Calculated properties

(111) facet of In$_{2}$O$_{3}$ in the bixbyite structure, hydroxylated to 3.4 bridging OH per nm², S atom (in C2H5S; bonded to C, and to 2 In of the surface) of the adsorbed product of the step OH* + EtSH → SEt* + H2O, θ = 0.56 nm⁻²; PBEsol ΔSCF on r2SCAN+rVV10 geometries (remark: its lab check passed, but had no case like this; the product may have lower forms); core-level S 2p3/2 binding energy (from the vacuum level of the adsorbate-free surface, calibrated to one measured line) 166.26 eV
pristine RuAl(110), S atom (bonded to 2 Ru and Al of the surface) of reacted COS (split into CO (on Ru) and S (on Al and Ru)), θ = 1.00 nm⁻²; RPBE ΔSCF on r2SCAN+rVV10 geometries (remark: its lab check passed, but had no case like this; other products may be lower); core-level S 2p3/2 binding energy (from the Fermi level, calibrated to one measured line) 161.40 eV
hydroxylated ($\bar{1}$11) surface of monoclinic ZrO$_{2}$ with 4.5 bridging OH groups per nm², S atom (in C6H13S; bonded to C, and to Zr of the surface; accepting an H bond from O) of reacted HexSH (split into C6H13S (on Zr) and H (on O)), θ = 0.75 nm⁻²; HSE06 ΔSCF on r2SCAN+rVV10 geometries (remark: its lab check passed, but had no case like this; other products may be lower); core-level S 2p3/2 binding energy (from the vacuum level of the adsorbate-free surface, calibrated to one measured line) 165.88 eV
Ir(111) slab with a p(2×2) array of O adatoms in threefold fcc positions (¼ monolayer), S atom (bonded to H and C, and to Ir of the surface) of intact adsorbed EtSH, θ = 0.98 nm⁻²; RPBE ΔSCF on r2SCAN+rVV10 geometries (remark: its lab check passed, but had no case like this); core-level S 2p3/2 binding energy (from the Fermi level, calibrated to one measured line) 163.52 eV
bare Ru(0001), S atom (in OS; bonded to O, and to 2 Ru of the surface) of reacted SOCl2 (split into OS (on Ru) and 2 × Cl (on Ru)), coverage 0.99 per nm²; r2SCAN ΔSCF on r2SCAN+rVV10 geometries (remark: other products may be lower); core-level S 2p3/2 binding energy (from the Fermi level, calibrated to one measured line) 162.78 eV
clean Cu(111), S atom (bonded to 2 H, and to Cu of the surface) of intact adsorbed H2S, θ = 1.14 nm⁻²; r2SCAN ΔSCF on r2SCAN+rVV10 geometries; core-level S 2p3/2 binding energy (from the Fermi level, calibrated to one measured line) 164.03 eV
clean W(110), S atom (in C2H5S; bonded to C, and to 3 W of the surface) of the adsorbed product of the step EtSH → SEt* + H* (EtSH dissociates at a bond to H), θ = 0.88 nm⁻²; RPBE ΔSCF on r2SCAN+rVV10 geometries (remark: its lab check passed, but had no case like this; the product may have lower forms); core-level S 2p3/2 binding energy (from the Fermi level, calibrated to one measured line) 162.92 eV
clean (0001) surface of β-Si$_{3}$N$_{4}$, S atom (in C2H5S; bonded to C, and to N and Si of the surface) of reacted EtSH (split into C2H5S (on N and Si) and H (on Si)), θ = 0.67 nm⁻²; HSE06 ΔSCF on r2SCAN+rVV10 geometries (remark: its lab check passed, but had no case like this; the surface is metastable, as it has a lower form; other products may be lower); core-level S 2p3/2 binding energy (from the vacuum level of the adsorbate-free surface, calibrated to one measured line) 170.63 eV
Si0.5Ge0.5(100)-(2×1), with one H on each dimer atom, S atom (in F4S, which has no bond to the surface; bonded to 4 F) of reacted SF6 (split into F4S (with no bond to the surface) and 2 × F (on Si)), coverage 0.82 per nm²; HSE06 ΔSCF on r2SCAN+rVV10 geometries (remark: its lab check passed, but had no case like this; one random arrangement of the alloy; other products may be lower; less sure, as electrons probably drifted into a level that the hole pulls down; a charge-transfer final state, so the main line may lie higher); core-level S 2p3/2 binding energy (from the vacuum level of the adsorbate-free surface, calibrated to one measured line) 174.40 eV
SiO2 on Si(001), added S atom (bonded to 1 H at 1.34 Å and 1 Si at 2.12 Å with an angle of 91°; 2.7 Å into the amorphous SiO2 from the interface) at a Si dangling bond (backed by three O) with added SH (charge 0; 3.3 Å into the amorphous SiO2 from the interface) in a stack; HSE06 ΔSCF (remark: atoms' shifts narrowly missed their lab check; one small model of the interface); core-level S 2p3/2 binding energy (from the valence band maximum of Si, calibrated to one measured line) 163.04 eV
bare Si(100), with buckled dimers (p(2×2)), S atom (bonded to 2 C) of intact adsorbed thiophene, coverage 0.85 per nm²; HSE06 ΔSCF on r2SCAN+rVV10 geometries (remark: its lab check passed, but had no case like this); core-level S 2p3/2 binding energy (from the vacuum level of the adsorbate-free surface, calibrated to one measured line) 167.42 eV
amorphous Al$_{2}$O$_{3}$ with 7.2 OH groups/nm², S atom (bonded to H and C, and to Al of the surface) of intact adsorbed MeSH, θ = 0.90 nm⁻²; r2SCAN ΔSCF on r2SCAN+rVV10 geometries (remark: its lab check passed, but had no case like this; one small patch, and a learned potential made the glass; the surface is metastable, as it has a lower form); core-level S 2p3/2 binding energy (from the vacuum level of the adsorbate-free surface, calibrated to one measured line) 169.62 eV
clean ($\bar{1}$11)-oriented monoclinic HfO$_{2}$ surface, S atom (bonded to H and C, and to Hf of the surface; donating an H bond to O) of intact adsorbed EtSH, θ = 0.76 nm⁻²; HSE06 ΔSCF on r2SCAN+rVV10 geometries (remark: its lab check passed, but had no case like this; at best metastable, as a reacted form is lower); core-level S 2p3/2 binding energy (from the vacuum level of the adsorbate-free surface, calibrated to one measured line) 168.45 eV
gaseous carbonyl sulfide (COS), S atom (bonded to C), molecule in isolation; PBEsol ΔSCF on r2SCAN+rVV10 geometries; core-level S 2p3/2 binding energy (from the vacuum level, calibrated to one measured line) 170.70 eV; core-level S 2p3/2 binding-energy shift (relative to S bonded to 2 H in gaseous H2S) 0.50 eV
bare NiSi(010), in the setting Pnma, whose b is the shortest axis, S atom (bonded to O and 2 Cl, and to Si of the surface) of intact adsorbed SOCl2, coverage 0.89 per nm²; RPBE ΔSCF on r2SCAN+rVV10 geometries (remark: its lab check passed, but had no case like this; the thin slab distorts; the surface is metastable, as it has a lower form; at best metastable, as a reacted form is lower); core-level S 2p3/2 binding energy (from the Fermi level, calibrated to one measured line) 163.97 eV
gaseous sulfuryl chloride (SO2Cl2), S atom (bonded to 2 O and 2 Cl), molecule in isolation; HSE06 ΔSCF on r2SCAN+rVV10 geometries; core-level S 2p3/2 binding energy (from the vacuum level, calibrated to one measured line) 176.18 eV; core-level S 2p3/2 binding-energy shift (relative to S bonded to 2 H in gaseous H2S) 5.98 eV
amorphous SiO$_{2}$ with 4.1 OH groups/nm², S atom (bonded to O and Si of the surface) of adsorbed atomic S, θ = 0.69 nm⁻²; r2SCAN ΔSCF on r2SCAN+rVV10 geometries (remark: its lab check passed, but had no case like this; one small patch, and a learned potential made the glass; the surface is metastable, as it has a lower form; a bond of the surface opens); core-level S 2p3/2 binding energy (from the vacuum level of the adsorbate-free surface, calibrated to one measured line) 169.85 eV
half-monolayer (2×1) phase of O in triply coordinated sites on Mo(110), S atom (bonded to H and C, and to Mo of the surface) of intact adsorbed BuSH, θ = 0.89 nm⁻²; r2SCAN ΔSCF on r2SCAN+rVV10 geometries (remark: its lab check passed, but had no case like this; at best metastable, as a reacted form is lower); core-level S 2p3/2 binding energy (from the Fermi level, calibrated to one measured line) 163.69 eV
hydroxylated bixbyite Y2O3(111), with 3.1 bridging OH per nm², S atom (in C2H5S; bonded to C, and to 3 Y of the surface) of the adsorbed product of the step OH* + EtSH → SEt* + H2O, coverage 0.52 per nm²; r2SCAN ΔSCF on r2SCAN+rVV10 geometries (remark: its lab check passed, but had no case like this; the product may have lower forms); core-level S 2p3/2 binding energy (from the vacuum level of the adsorbate-free surface, calibrated to one measured line) 165.69 eV
clean Si-Co-Si trilayer-terminated CoSi$_{2}$(111), S atom (in FS; bonded to F, and to Si and Co of the surface) of reacted SF4 (split into FS (on Co and Si) and 3 × F (on Si)), θ = 0.91 nm⁻²; r2SCAN ΔSCF on r2SCAN+rVV10 geometries (remark: its lab check passed, but had no case like this; other products may be lower); core-level S 2p3/2 binding energy (from the Fermi level, calibrated to one measured line) 163.14 eV
gaseous benzenethiol (PhSH), S atom (bonded to H and C), molecule in isolation; RPBE ΔSCF on r2SCAN+rVV10 geometries; core-level S 2p3/2 binding energy (from the vacuum level, calibrated to one measured line) 169.35 eV; core-level S 2p3/2 binding-energy shift (relative to S bonded to 2 H in gaseous H2S) -0.85 eV
bare zinc-blende ZnS(110), surface S atom (bonded to 3 Zn; level with the surface's top heavy atom; one of 6 alike); r2SCAN ΔSCF on r2SCAN+rVV10 geometries (remark: its lab check passed, but had no case like this); core-level S 2p3/2 binding energy (from the vacuum level, calibrated to one measured line) 166.89 eV; core-level S 2p3/2 binding-energy shift (relative to the substrate's own line) -0.20 eV; initial-state part of the S 2p3/2 shift (relative to the substrate's own line) -0.43 eV; final-state (screening) part of the S 2p3/2 shift (relative to the substrate's own line) 0.23 eV
bare Rh(111), S atom (in C2H5S; bonded to C, and to 3 Rh of the surface) of reacted EtSH (split into C2H5S (on Rh) and H (on Rh)), coverage 1.01 per nm²; r2SCAN ΔSCF on r2SCAN+rVV10 geometries (remark: its lab check passed, but had no case like this; other products may be lower); core-level S 2p3/2 binding energy (from the Fermi level, calibrated to one measured line) 162.87 eV
GaAs(100)-(2×2), ending in As-S pairs, surface S atom (bonded to As and 2 Ga; 0.4 Å below the surface's top heavy atom; one of 4 alike); r2SCAN ΔSCF on r2SCAN+rVV10 geometries (remark: its lab check passed, but had no case like this); core-level S 2p3/2 binding energy (from the vacuum level, calibrated to one measured line) 167.04 eV
distorted, bare (100) slab of cubic TaN, S atom (in F2S; bonded to 2 F, and to Ta of the surface) of reacted SF6 (split into F2S (on Ta) and 4 × F (on Ta)), θ = 0.65 nm⁻²; RPBE ΔSCF on r2SCAN+rVV10 geometries (remark: its lab check passed, but had no case like this; the thin slab distorts; the surface is metastable, as it has a lower form; the slab is probably too thin, so it may be 0.4 eV off; other products may be lower); core-level S 2p3/2 binding energy (from the Fermi level, calibrated to one measured line) 165.31 eV
pristine NiAl(110), S atom (bonded to C, and to Al and Ni of the surface) of intact adsorbed COS, θ = 1.08 nm⁻²; RPBE ΔSCF on r2SCAN+rVV10 geometries (remark: its lab check passed, but had no case like this; at best metastable, as a reacted form is lower); core-level S 2p3/2 binding energy (from the Fermi level, calibrated to one measured line) 161.98 eV
clean Co(0001), S atom (in F4S; bonded to 4 F) of reacted SF6 (split into F4S (on Co) and 2 × F (on Co)), θ = 1.19 nm⁻²; r2SCAN ΔSCF on r2SCAN+rVV10 geometries (remark: its lab check passed, but had no case like this; other products may be lower); core-level S 2p3/2 binding energy (from the Fermi level, calibrated to one measured line) 168.06 eV
gaseous diethyl sulfide (Et2S), S atom (bonded to 2 C), molecule in isolation; r2SCAN ΔSCF on r2SCAN+rVV10 geometries; core-level S 2p3/2 binding energy (from the vacuum level, calibrated to one measured line) 168.44 eV; core-level S 2p3/2 binding-energy shift (relative to S bonded to 2 H in gaseous H2S) -1.76 eV; initial-state part of the S 2p3/2 shift (relative to S bonded to 2 H in gaseous H2S) -0.74 eV; final-state (screening) part of the S 2p3/2 shift (relative to S bonded to 2 H in gaseous H2S) -1.02 eV